At the PBEsol on HSE06 bands level, conduction electrons in luzonite-type InGa$_{3}$P$_{4}$ shows a maximum phonon energy of 47 meV.

At the r²SCAN + SOC level, holes in the valence band of orthorhombic Ge$_{2}$SeS in Pmc2$_{1}$ (remark: The undoped crystal's own electrons and holes change the coefficient by 10 μV/K or more up to 10¹⁸ per cm³ at 900 K, and the second set's often at heavier doping and lower temperature too. Those values hang on the gap, and on giving electrons and holes the same relaxation time. r2SCAN usually makes a gap too narrow. HSE06 gives these bands a gap of 1.51 eV) shows a (S²σ/τ)_max at T = 300 K of 13 ×10¹⁰ W/(m K² s), a (S²σ/τ)_max at T = 600 K of 35 ×10¹⁰ W/(m K² s) and a (S²σ/τ)_max at T = 900 K of 57 ×10¹⁰ W/(m K² s).